## gas-phase protolysis MoHCp(CO)3 + CH3OH → Mo(CH3O)Cp(CO)3 + H2
PBE0-D3(BJ) on a saddle from the learned potential OrbMol-v2 results
remark: not checked against measurements; DFT didn't confirm this saddle
transition-state electronic energy relative to the separated reactants (singlet path): 225.2 kJ/mol

## the gas-phase silylation CrO2Cl2 + SiH2Cl2 → CrO2(SiHCl2)Cl + HCl
PBE0-D3(BJ) on a saddle from the learned potential OrbMol-v2 results
remark: not checked against measurements; DFT didn't confirm this saddle
transition-state electronic energy relative to the separated reactants (singlet path): 122.9 kJ/mol

## the gas-phase ligand exchange IrH(CO)4 + SiH3N(CH3)2 → Ir(N(CH3)2)(CO)4 + SiH4
PBE0-D3(BJ) on a saddle from the learned potential OrbMol-v2 results
remark: not checked against measurements; DFT didn't confirm this saddle
transition-state electronic energy relative to the separated reactants (singlet path): 240.0 kJ/mol

## gas-phase oxidative addition NbHCp2 + HI → NbH2Cp2I
r2SCAN-D4 on a saddle from the learned potential OrbMol-v2 results
remark: not checked against measurements; DFT didn't confirm this saddle
transition-state electronic energy relative to the separated reactants (triplet path): 97.1 kJ/mol

## metathesis reaction Ga(C$_{2}$H$_{5}$)(CH$_{3}$)$_{2}$ + Zn(C$_{2}$H$_{5}$)$_{2}$ → Ga(C$_{2}$H$_{5}$)$_{2}$(CH$_{3}$) + Zn(C$_{2}$H$_{5}$)(CH$_{3}$) in the gas phase
PBE0-D3(BJ) on a saddle from the learned potential OrbMol-v2 results
remark: not checked against measurements; DFT didn't confirm this saddle
transition-state electronic energy relative to the separated reactants (singlet path): -33.2 kJ/mol

## the gas-phase addition RuO4 + H2S → RuO3(OH)(SH)
r2SCAN-D4 on a saddle from the learned potential OrbMol-v2 results
remark: not checked against measurements; DFT didn't confirm this saddle
transition-state electronic energy relative to the separated reactants (singlet path): 90.6 kJ/mol

## the gas-phase silylation ReCl5 + SiH2Cl2 → Re(SiHCl2)Cl4 + HCl
r2SCAN-D4 on a saddle from the learned potential OrbMol-v2 results
remark: not checked against measurements; DFT didn't confirm this saddle; strong spin-orbit coupling is left out
transition-state electronic energy relative to the separated reactants (triplet path): 92.9 kJ/mol

## homogeneous gas-phase protolytic reaction between WCl$_{4}$I$_{2}$ and HI producing WCl$_{3}$I$_{3}$ and HCl
ωB97M-V on a saddle from the learned potential OrbMol-v2 results
remark: not checked against measurements; DFT didn't confirm this saddle
transition-state electronic energy relative to the separated reactants (singlet path): 93.3 kJ/mol

## oxidative addition reaction Mo(CH$_{2}$CHCHCH$_{2}$)$_{2}$ + HCl → MoH(CH$_{2}$CHCHCH$_{2}$)$_{2}$Cl in the gas phase
PW6B95-D3(BJ) on a saddle from the learned potential OrbMol-v2 results
remark: not checked against measurements; DFT didn't confirm this saddle
transition-state electronic energy relative to the separated reactants (triplet path): 0.3 kJ/mol

## gas-phase oxidative addition NbHCp2 + SiH2Cl2 → NbH(SiH2Cl)Cp2Cl
PW6B95-D3(BJ) on a saddle from the learned potential OrbMol-v2 results
remark: not checked against measurements; DFT didn't confirm this saddle
transition-state electronic energy relative to the separated reactants (triplet path): 110.9 kJ/mol

## gas-phase reaction Ru(C2H5)Cp(CO)2 + SiH3NHSiH3 → Ru(N(SiH3)2)Cp(CO)2 + C2H6, second reactant: a molecular model of an imide bridge; surface modeled: silicon nitride
PBE0-D3(BJ) on a saddle from the learned potential OrbMol-v2 results
remark: not checked against measurements; DFT didn't confirm this saddle
transition-state electronic energy relative to the separated reactants (singlet path, step 2 of 2): 197.6 kJ/mol

## gas-phase ligand exchange Ni(CH2CHCH2)Cp + Al(N(CH3)2)3 → Ni(N(CH3)2)Cp + Al(CH2CHCH2)(N(CH3)2)2
r2SCAN-D4 on a saddle from the learned potential OrbMol-v2 results
remark: not checked against measurements; DFT didn't confirm this saddle
transition-state electronic energy relative to the separated reactants (singlet path, step 1 of 2): 9.5 kJ/mol

## gas-phase ligand exchange Ir(acac)(CO)2 + Zn(C2H5)2 → Ir(C2H5)(CO)2 + Zn(C2H5)(acac), acac: acetylacetonate
ωB97M-V on a saddle from the learned potential OrbMol-v2 results
remark: not checked against measurements; DFT didn't confirm this saddle
transition-state electronic energy relative to the separated reactants (singlet path): -22.5 kJ/mol

## Nb(OH)3Cl2 + H2O → Nb(OH)4Cl + HCl (gas-phase protonolysis)
ωB97M-V on a saddle from the learned potential OrbMol-v2 results
remark: not checked against measurements; DFT didn't confirm this saddle
transition-state electronic energy relative to the separated reactants (singlet path, step 2 of 2): -4.5 kJ/mol

## the gas-phase protolysis RuCl4 + HBr → RuBrCl3 + HCl
PW6B95-D3(BJ) on a saddle from the learned potential OrbMol-v2 results
remark: not checked against measurements; DFT didn't confirm this saddle; a ground state's spin is unsure
transition-state electronic energy relative to the separated reactants (singlet path): 40.8 kJ/mol

## the gas-phase oxidative addition TaHCp2 + SiH4 → TaH2(SiH3)Cp2
r2SCAN-D4 on a saddle from the learned potential OrbMol-v2 results
remark: not checked against measurements; DFT didn't confirm this saddle; strong spin-orbit coupling is left out
transition-state electronic energy relative to the separated reactants (triplet path, step 2 of 2): 74.2 kJ/mol

## the gas-phase abstraction Ni(EtCp)2 + OH → Ni(cyclo[C(CH2CH2)CHCHCHCH])(EtCp) + H2O
PBE0-D3(BJ) on a saddle from the learned potential OrbMol-v2 results
remark: not checked against measurements; DFT didn't confirm this saddle
transition-state electronic energy relative to the separated reactants (doublet path): 27.2 kJ/mol